DFT results

LDA+U run on VAsO5 [P-1], two-dimensional crystal, 1-layer slab finished: valence band maximum below the vacuum level = 8.81 eV
PBEsol run on AgGaSSe [Cc], (010) surface, 8.2 Å film finished: valence band maximum below the vacuum level = 5.70 eV